Computed values

Within r2SCAN meta-GGA, Al3InO6 in Cm (+0.8% (010) biaxial strain) is found to have a ΔE vs. the undeformed cell of 1.439 meV atom⁻¹ and an avg. in-plane stress (+ = tension) of 2.995 GPa.
Within DFT (PBE), FeHfO6Sr2 in Fm-3m (non-spin-polarized) is found to have an energy difference E − E(FM start) of 573.0 meV per Fe atom.
rutile (titanium dioxide) (uniaxial strain ∥ [001]: +3%, transverse dimensions constant) was studied in MACE-MPA-0 (machine-learned potential), where its ΔE vs. the undeformed cell equals 12.63 meV atom⁻¹ and its stress along the uniaxial loading direction (positive for tension) equals 12.37 GPa.
O8Si3Ti in R3m (applied [0001]–[1-100] shear of +1.12%) was studied in rigid-ion Morse (force field), where its ΔE vs. the undeformed cell equals -1.040 meV atom⁻¹ and its shear stress equals 0.504 GPa.
MoSe12W3 in P4 was studied in rSCAN, where its theoretical E_g equals 0.44 eV.
Within CHGNet 0.3.0 (machine-learned potential), O6Pb2SnTi in P4/mmm is found to have a mean atomic volume of 13.3 A^3/atom.
CoNi2Cu in P4mm (-2% biaxial strain in the (001) plane) was studied in EAM (force field), where its ΔE vs. the undeformed cell equals 5.957 meV atom⁻¹ and its avg. in-plane stress (+ = tension) equals -4.468 GPa.
Eu4HgS6Sn in P-3m1 was studied in r2SCAN meta-GGA, where its net spin moment equals 2.33 Bohr magnetons per atom.
Within SevenNet-l3i5 (machine-learned potential), VWN2 in Pmm2 is found to have a B_0 of 366 GPa.
BeHgS2 in R3m was studied in r2SCAN meta-GGA, where its mean atomic volume equals 19.7 A^3/atom.
Within SevenNet-l3i5 (machine-learned potential), Co4LuP2 in P42/mnm is found to have a C44 of 88.39 GPa, a Poisson's ratio (Voigt–Reuss–Hill average) of 0.338, a longitudinal wave velocity of the polycrystalline aggregate of 5.620 km s⁻¹, a S-wave velocity of the polycrystalline material of 2.779 km s⁻¹ and a Debye temperature (elastic) of 401.5 K.
Within SevenNet-0+D3(BJ) (machine-learned potential), AsO8PSc2 in I-4m2 (ε_[100] = +3%, uniaxial) is found to have a ΔE vs. the undeformed cell of 6.050 meV atom⁻¹ and a stress along the uniaxial loading direction (positive for tension) of 5.518 GPa.